Simulation summary

We ran HSE06 on r2SCAN geometries on an O atom (bonded to 1 In and 2 Ga at 1.84 to 2.08 Å) in amorphous InGaZnO4 of low density (4.75 g/cm³) (defect-free, quenched sample 6) (remark: such values missed their lab check; a learned potential made the glass) and found that its C_Q(¹⁷O) is 5.93 MHz.